Calculated properties

Q: What does DFT (PBEsol) give for Sr2In3Bi2 (space group C2/m)?
A: The θD from elastic constants is 101.5 K.